{"formula": "CH3NH3SnI3", "sg": "Pm, #6", "xc": "r2SCAN+rVV10", "distance to the next valence band [eV]": 1.79}
{"formula": "Er5Ge3C", "sg": "P63/mcm", "xc": "r2SCAN", "formation energy [eV/atom]": -0.89}
{"formula": "C11H11NO2", "sg": "P21/m", "xc": "r2SCAN+rVV10", "calculated least direct gap [eV]": 3.17}
{"formula": "Sn3SbTe4", "sg": "I4/mmm", "case": "121Sb Mössbauer spectrum", "xc": "r2SCAN+rVV10", "isomer shift against InSb (Sb) [mm/s]": -4.87}
{"formula": "YRh2Sn", "sg": "Fm-3m, #225", "xc": "r2SCAN", "plasma frequency [eV]": 4.33, "rms Fermi velocity [×10⁵ m/s]": 5.19, "resistivity times mean free path [×10⁻¹⁶ Ω m²]": 14.6, "spin polarisation of current [%]": 56}
{"formula": "C13H18N2O6", "sg": "P-1", "xc": "r2SCAN+rVV10 shifted to the HSE06 gap", "refractive index at 589 nm (at 35° from c)": 1.55, "refractive index at 589 nm (at 21° from a)": 1.79, "refractive index at 589 nm (at 33° from b)": 1.91}
{"formula": "alpha-pentatantalum trisilicide", "sg": "I4/mcm, #140", "xc": "r2SCAN", "plasma frequency [eV]": 2.50, "rms Fermi velocity [×10⁵ m/s]": 3.04, "resistivity times mean free path [×10⁻¹⁶ Ω m²]": 26.7, "lowest plasma frequency [eV]": 2.33, "highest plasma frequency [eV]": 2.81, "resistivity times mean free path along best axis [×10⁻¹⁶ Ω m²]": 24.1}
{"formula": "Ba2Ca(BO3)2", "sg": "R-3m, #166", "xc": "r2SCAN", "electron mass (in the ab plane) [m_e]": 0.78, "electron mass (along c) [m_e]": 0.35}